Simulation summary

AuIn2 (Fm-3m), +3% biaxial strain in the (110) plane, other dimensions held / GGA-PBEsol / electronic DOS in a window of about ±0.2 eV centered on the Fermi energy: 0.350 states/eV per atom / average electron speed at the Fermi level: 11.54 10⁵ m/s / avg. in-plane stress (+ = tension): 3.954 GPa
Au3Ca2Ga4Ni (P-4m2, #115), +3.6% isotropic strain within the (100) plane / HSE (remark: doubtful) / electronic DOS in a window of about ±0.2 eV centered on the Fermi energy: 0.388 states/eV per atom / strain energy: 14.46 meV/atom